First-principles data

Hf2FeNiBi2 (space group I-42d, tetragonal) by HSE06 -> calculated band gap 0.95 eV